Compound, Theory, Remark, Work function of the metal surface exposed by separating the interface [eV], Work per unit area to separate the interface without relaxation [J/m2]
largely disordered AgBa/amorphous ZrO₂, r²SCAN, a learned potential made the glass, 2.392, 2.771